Simulation summary

Q: What does DFT-r2SCAN give for Cs2LiSbCl6 (Fm-3m)?
A: The B0 is 24 GPa.